Simulation summary

Task: estimate the RPBE-D3//r2SCAN+rVV10 result for HfCl₄ adsorbed on α-Al₂O₃(1-102) fluorinated to 8.2 terminal (μ1) F and 8.2 bridging F per nm² (coverage 0.82 per nm², reacted: split into HfCl3 (on F) and Cl (on Al), 1 Hf-Cl bond opened) (remark: not checked against measurements; the surface is metastable, as it has a lower form; other products may be lower).
Answer: energy of reactive adsorption from the gas phase, negative for exothermic adsorption -1.77 eV

Q: What does DFT-r2SCAN give for a threefold-coordinated Ge atom with one dangling bond and three Ge neighbours, near the interface between GeO₂ and Ge(001) (interface 2, 1.5 Å on the Ge side, Fermi level at the Ge valence-band top, referenced to H₂ molecules) (remark: one site in one model; not checked against measurements)?
A: The ΔEf (q = 0) from the H-terminated site is 0.77 eV and the ΔEf (q = -1) from the H-terminated site is 0.60 eV.

Q: What does DFT-PBEsol give for interstitial O in HfSi (space group Pnma) (remark: not checked against measurements)?
A: The ΔEf relative to the most stable O site (Hf-rich limit set by E_f = 0 for a native defect) is 2.59 eV, the ΔEf relative to the most stable O site (Si-rich limit set by E_f = 0 for a native defect) is 0.03 eV and the ΔEf relative to the most stable O site (midpoint chemical potentials) is 0.69 eV.

Task: estimate the binary-encounter-Bethe (BEB) theory on Hartree-Fock orbitals with an ωB97M-V threshold result for gaseous B(SMe)3 (name: tris(methanethiolato)borane) (remark: not checked against measurements).
Answer: total electron-impact ionization cross section at 10 eV 0.570 Å², total electron-impact ionization cross section at 12 eV 1.72 Å², total electron-impact ionization cross section at 15 eV 4.26 Å², total electron-impact ionization cross section at 20 eV 9.13 Å², total electron-impact ionization cross section at 30 eV 15.8 Å² and total electron-impact ionization cross section at 50 eV 20.8 Å²

Task: estimate the LAK on r2SCAN geometries result for an O atom (bonded to 1 In, 2 Ga and 1 Zn; 3.67 Å from the defect) at an O vacancy (charge +2; the missing O was bonded to 1 Ga and 3 Zn; nearest metals Ga at 2.3 Å, Zn at 2.6 Å, Zn at 3.1 Å, Zn at 3.5 Å and Ga at 3.6 Å) in amorphous InGaZnO4 of low density (5.53 g/cm³) (remark: such values missed their lab check; a learned potential made the glass).
Answer: electric quadrupole coupling constant C_Q of the O-17 nucleus -2.96 MHz

Task: estimate the ωB97M-V//ωB97X-D3(BJ) result for the gas-phase dissociation SO2Br2⁻ → SOBr2 + O⁻ (remark: not checked against measurements).
Answer: dissociation energy at 0 K 5.62 eV

Q: What does DFT-r2SCAN give for a B-for-As substitution in cubic gallium(III) arsenide?
A: The minimum B–Ga interatomic distance in charge state -2 is 2.09 Å and the off-centre displacement of the B atom at charge -2 is 0.04 Å.

Task: estimate the B3LYP-D4/C-PCM with no outer waters result for aqueous [Al(SO4)2(H2O)4]⁻ (octahedral, singlet, ligand bound by 2 sulfuryl O; ligand, in any protonation state: sulfate).
Answer: bond length from Al to the ligand's sulfuryl O 1.858 Å, shortest Al–OH2 bond length 1.937 Å and greatest aluminum–oxygen bond length to an aqua ligand 1.942 Å

Task: estimate the DFT-PBEsol result for the band of the symmetric N-H stretch of NH2 bonded to Si (4 modes per cell) at the reacting site before the step N-H* + HfCl4 → N-HfCl3* + HCl on Si(100)-2×1 saturated with one NH₂ and one H per dimer (NH₂ groups aligned on one side of the row) (1.2 nm² supercell) (remark: not checked against measurements; rough, from few k-points).
Answer: infrared intensity per cell, sum of the two in-plane polarizations 30 km/mol

Task: estimate the DFT-r2SCAN result for a Si dangling bond (backed by three Si) near the interface of HfO2 on Si(001) (0.6 Å into the Si from interface 1, the upper (001) face of Si against HfO2, total charge 0, reaction: Si• + H2 → Si-H + H) (remark: one path at one site in one model; the released atom ends up bonded, not free; the same calculation in HSE06 missed its lab check).
Answer: energy change from the isolated neutral dangling bond and gaseous H₂ to the initial state 0.29 eV, transition-state energy relative to the isolated neutral dangling bond and gas-phase H₂ 1.32 eV, final-state energy relative to the isolated neutral dangling bond and gas-phase H₂ 0.59 eV and energy of the separated products relative to the separated reactants 1.37 eV

Task: estimate the LAK + Boltzmann transport result for bcc W(100) roughened by 0.75 monolayer of its own atoms on random lattice sites (mean of 2 samples, 161 Å² surface cell) (remark: the same calculation in r2SCAN missed its lab check; the bare face reconstructs in this cell).
Answer: complement of the specularity parameter, 1 - p (0 for specular scattering) 0.760 and dρ/d(1/t) per surface in the thick-film limit 17.42 μΩ cm nm

Q: What does DFT-r2SCAN give for the O self-interstitial in hexagonal lanthana (space group P-3m1) (charge q = 0, host site O (CN 6, d(O–La) = 2.73 Å))?
A: The Bader charge of one La atom 3.1 Å from the defect center is 2.10 e, the average partial charge from Bader analysis of 2 oxygen atoms 3.2 Å away from the defect center is -1.37 e, the average partial charge from Bader analysis of 2 oxygen atoms 3.3 Å away from the defect center is -1.37 e, the average partial charge from Bader analysis of 2 lanthanum atoms 3.4 Å away from the defect center is 2.09 e, the average partial charge from Bader analysis of 2 oxygen atoms 3.4 Å away from the defect center is -1.44 e and the Bader charge of one O atom 4.0 Å from the defect center is -1.34 e.

Q: What does r2SCAN on r2SCAN+rVV10 geometries give for a Mo atom (in MoO2; bonded to 2 O, and to 3 Cu of the surface) of the adsorbed product of the step MoO2Cl* → MoO2* + Cl* (earlier: MoO2Cl2 dissociates at its bond to Cl) on bare Cu(111) (coverage 1.14 per nm²) (remark: the product may have lower forms)?
A: The Q_Bader of Mo (ground state) is 1.70 e, the Bader charge on core-ionised Mo, counting the hole's positive charge is 1.25 e, the local spin magnetic moment on Mo in the ground state is 0.67 Bohr magnetons, the on-site spin magnetic moment μs of Mo (XPS final state, with core hole) is 0.02 Bohr magnetons and the number of electrons gained by the adsorbate on core-hole formation from Bader analysis, which overestimates the charge transfer is 1.22.

Task: estimate the ωB97M-V//ωB97X-D3(BJ) result for gaseous Ru(allyl)2(cod) (name: bis(allyl)(1,5-cyclooctadiene)ruthenium) (remark: the ion is at best metastable).
Answer: C 2p contribution to the orbital occupied by the extra electron in the rearranged anion 47 %, Ru 4d contribution to the orbital occupied by the extra electron in the rearranged anion 41 % and RMS radius of the excess-electron orbital in the rearranged anion 2.1 Å

Task: estimate the rev-vdW-DF2 result for Ru_3 supported on α-cristobalite SiO₂(101) with Si-CH₃ groups at a coverage of 4.9 nm⁻² (prior to any reaction with the substrate) (remark: the same calculation in r2SCAN+rVV10 missed its lab check; rests on an intact structure that is metastable against reacting with the surface; the flat form isn't level).
Answer: energy of the heaped or upright form less the flat-lying form -0.83 eV

Task: estimate the DFT-HSE06 result for vacant O site near the boundary between non-crystalline HfO₂ and non-crystalline InGa₃Zn₂O₈ (0.7 Å into the amorphous InGa3Zn2O8 from interface 2, total charge 0, reaction: the O vacancy + H2 → 2 H on its cations) (remark: one path at one site in one model; may include a change elsewhere in the stack; not checked against measurements).
Answer: energy of the final state with respect to the neutral site plus free H₂ -0.57 eV

Task: estimate the r2SCAN+rVV10 result for the removal of one surface atom as SiCl(g) on 4H-SiC(0001), with one H on each top Si atom, after adsorbing 1.0 HCl per nm² (surface unit cell of 0.98 nm²) (remark: not checked against measurements; a rebuilt layer, which a real surface needn't reach; an upper bound; on the hexagonally stacked one of this polytype's two terraces).
Answer: E_rem, lowest value among the sites found, any ligands sourced from the surface 9.53 eV

Task: estimate the PBE0-D3(BJ)/SMD//B3LYP-D4 result for the aqueous cleavage of the B-N bond of B(NH2)(OH)-NHB(NH2)2 (a cluster model of boron nitride) by HF with H3O⁺ (1 M pre-complexed etchant, +3 explicit H2O, associative route) (remark: this method missed its lab check).
Answer: relative Gibbs energy of the pre-reactive complex (25 °C, separated reactants as zero) -24.3 kJ mol⁻¹, G_rel of the 1st TS (forming B–F bond, 25 °C, zero at separated reactants) -11.5 kJ mol⁻¹, Gibbs energy change from the separated reactants to the first intermediate (adduct) at 25 °C -69.5 kJ mol⁻¹, ΔG(separated reactants → TS2) at 25 °C with 3 H transfers in TS2 -29.8 kJ mol⁻¹, ΔG of the second intermediate vs. separated reactants (adduct, 25 °C) -82.3 kJ mol⁻¹ and Gibbs free energy of the product complex relative to the separated reactants at 25 °C -100.5 kJ mol⁻¹

Task: estimate the HISS + transition-state theory with r2SCAN prefactors result for interstitial H in amorphous In-Ga-Zn-O with an In:Ga:Zn atomic ratio of 3:2:1 (174-atom cell, configuration 1) (remark: a learned potential made the glass; the activation energy is too high, to judge by measurements).
Answer: log10 diffusion coefficient (cm²/s) of the defect with charge +1 at T = 100 °C -20.2, log10 diffusion coefficient (cm²/s) of the defect with charge +1 at T = 200 °C -16.4, log10 diffusion coefficient (cm²/s) of the defect with charge +1 at T = 300 °C -13.8 and log10 diffusion coefficient (cm²/s) of the defect with charge +1 at T = 400 °C -12.0

Q: What does LAK give for 413 MAX phase AlTi₄N₃ (relaxed using the r2SCAN functional)?
A: The Sharvin conductance per unit area through the (0001) plane is 0.143 ×10¹⁵ S/m², the Sharvin conductance per unit area through the (10-10) plane is 0.144 ×10¹⁵ S/m², the Sharvin conductance per unit area through the (11-20) plane is 0.144 ×10¹⁵ S/m² and the Sharvin conductance per unit area through the (10-11) plane is 0.144 ×10¹⁵ S/m².

Q: What does r2SCAN+rVV10 give for SrHfO₃ perovskite (2 Ga_Hf + 1 O vacancy per 8 f.u.) (lowest arrangement found, stress-free, space group Amm2) (remark: not checked against measurements)?
A: The maximum oxygen offset with respect to its site in the ideal structure is 0.55 Å.

Task: estimate the r2SCAN ΔSCF result for substitutional P paired with substitutional Al in diamond-cubic germanium (at the measured lattice, charge 0, atom: P with 3 Ge at 2.40 to 2.41 Å and 1 Al at 2.41 Å, part of the defect) (remark: such values missed their lab check, which had only other elements; one k-point can split like atoms by about 0.3 eV).
Answer: P 2p core-level binding energy shift relative to substitutional P on the Ge site in charge state +1 -0.52 eV, initial-state P 2p binding-energy shift with respect to the P_Ge defect with charge +1 -0.63 eV and final-state contribution to the P 2p core-level shift relative to P on the Ge site in charge state +1 0.11 eV

Q: What does LC-ωPBE-D3(BJ)/SMD//B3LYP-D4 give for H₂SO₄-mediated Si–O bond scission in the SiO₂ model cluster SiF₃-OSiH₃ in water (1 M pre-complexed etchant, +3 explicit H2O, associative route) (remark: this method missed its lab check; the change with temperature is unreliable)?
A: The log₁₀(k_TST/s⁻¹) per bond (80 °C, [preassociated etchant] = 1 M) is 1.0 and the log₁₀(k_TST/s⁻¹) per bond (160 °C, [preassociated etchant] = 1 M) is 1.4.

Q: What does r2SCAN+rVV10 give for one HCl molecule in a-Si:H with 10 at.% H (H₁₂Si₁₀₈ model) (at one cell's bottleneck, in a ring of 16 Si atoms, centred 1.29 Å from the nearest atom of the undisturbed glass, closest contact H to H 1.34 Å, at the transition state) (remark: a learned potential made the glass; for the intact gas, which may also react with the glass)?
A: The highest harmonic frequency of the guest (host atoms fixed) is 2350 cm⁻¹, the guest harm. vib. freq. (2nd highest, glass fixed) is 660 cm⁻¹, the harmonic vibrational frequency of the guest's 3rd highest mode with the glass atoms frozen is 410 cm⁻¹, the 4th largest harmonic wavenumber of the guest species with the host immobilized is 240 cm⁻¹ and the 5th largest harmonic wavenumber of the guest species with the host immobilized is 180 cm⁻¹.

Q: What does HISS give for a Te-for-O substitution in m-hafnia (oxygen site having 4 hafnium neighbours, mean distance 2.20 Å, excess of spin-up over spin-down worth 1 μB at charge +3 and 0 μB at charge +2, charge +2 relaxed to a metastable form) (remark: it has rearranged away from the named sites; one charge is never the lowest (negative U); the host also self-traps holes; such values missed their lab check)?
A: The PL FWHM (0 K, hole capture, initial charge +2) is 0.50 eV.

Task: estimate the RPBE//rev-vdW-DF2 result for TaCp adsorbed on Si-terminated TaSi2(10-12) (remark: the same calculation in rev-vdW-DF2 missed its lab check).
Answer: formation energy relative to Ta(s), CH₄(g) and H₂(g) 4.71 eV

Q: What does rev-vdW-DF2 give for SiH₃ on clean RuAl(110) (coverage 1.00 per nm², reacted: split into SiH (on Ru) and 2 × H (on Ru), 2 Si-H bonds opened) (remark: the same calculation in r2SCAN+rVV10 missed its lab check; other products may be lower)?
A: The energy of reactive adsorption from the gas phase, negative for exothermic adsorption is -4.60 eV.

Task: estimate the PBE0-D3(BJ)//ωB97X-D3(BJ) result for gaseous Ni(dmamp)2 (name: bis(1-dimethylamino-2-methyl-2-propoxo)nickel) (remark: not checked against measurements).
Answer: IE_v 6.33 eV, adiabatic ionisation potential (AIP) 6.03 eV, adiabatic electron affinity 0.20 eV and vertical detachment energy of the anion 0.58 eV

Task: estimate the DLPNO-CCSD(T)/CBS//B3LYP-D4 plus ωB97M-V/SMD solvation result for the aqueous cleavage of the Si-Si bond of Si(OH)2F-SiH3 (a cluster model of silicon) by F⁻ (3 further explicit waters, etchant at 1 mol/L, associative path) (remark: this method missed its lab check).
Answer: Gibbs energy of activation at 25 °C taken as the largest increase from the reactants or any preceding minimum 55.1 kJ mol⁻¹ and log10 of the Eyring rate constant per bond (s⁻¹) at 25 °C and 1 M etchant 3.1

Q: What does binary-encounter-Bethe (BEB) theory on Hartree-Fock orbitals with an ωB97M-V threshold give for gaseous GaBr3(OMe2) (name: tribromo(dimethyl ether)gallium) (remark: not checked against measurements)?
A: The total electron-impact ionization cross section at 12 eV is 0.773 Å², the total electron-impact ionization cross section at 15 eV is 3.62 Å², the total electron-impact ionization cross section at 20 eV is 8.41 Å², the total electron-impact ionization cross section at 30 eV is 14.8 Å², the total electron-impact ionization cross section at 50 eV is 19.9 Å² and the total electron-impact ionization cross section at 70 eV is 20.8 Å².

Task: estimate the rev-vdW-DF2 result for H–N bond cleavage in adsorbed NH, leaving H* and N*, on CoAl(110) with mixed Al/Co termination (remark: this method missed its lab check).
Answer: energy barrier for the surface reaction from the adsorbed initial state 1.39 eV

Task: estimate the HSE06 + Boltzmann transport with a constant mean free path result for Pt₃Ge₂ (space group Cmcm) (r2SCAN-optimized geometry with lattice parameters a < c < b) (remark: the same calculation in r2SCAN missed its lab check; a component's sign depends on the scattering that is assumed).
Answer: initial slope dρ_H/dB of the ordinary Hall resistivity for B ∥ a at 295 K (negative if electron-like) -0.113 ×10⁻¹⁰ m³/C, low-field ordinary Hall constant at 295 K for a field applied along the b direction (positive if hole-like) -0.645 ×10⁻¹⁰ m³/C, 295 K low-field ordinary Hall coefficient (B along c, electrons negative, holes positive) -1.34 ×10⁻¹⁰ m³/C and low-field ordinary Hall constant at 295 K, averaged over field directions (positive if hole-like) -0.698 ×10⁻¹⁰ m³/C